First-principles data

Calculations on Ga2BeGeN4(110) surface (I-42m) with r²SCAN yield a surface energy per unit area of 2.1 J m⁻².

With r²SCAN, we obtain for Zr2Sr3O7(100) surface (Fmm2) a surface energy per unit area of 1.0 J m⁻².

Calculations on Si2BSb(103) surface (I-42d) with r²SCAN yield a surface energy per unit area of 1.2 J m⁻².

Calculations on the (100) surface of Rh2HfSn (I4/mmm) with r²SCAN yield a surface energy per unit area of 1.8 J m⁻².

With r²SCAN+rVV10, we obtain for the (011) surface of NdGaTe2 (P21/m) a surface energy per unit area of 0.6 J m⁻².

With r²SCAN, we obtain for Ir3Ru3Ce2B4(101) surface (P2/m) a surface energy per unit area of 2.3 J m⁻².

With r²SCAN, we obtain for CoO2H(0001) surface (R-3m) (no spin) (remark: may be polar) a surface energy per unit area of 2.0 J m⁻².

With r²SCAN, we obtain for ordered Hf2.5Zr2.5Ga3(011) surface (Amm2) a surface energy per unit area of 1.9 J m⁻².